Calculated properties

YbPdTl [P31m], In-on-Tl substitution (In_Tl), 1 out of 9 | r2SCAN-L | near-Fermi-level density of states (DOS, window half-width ≈ 0.4 eV) 0.436 states/eV per atom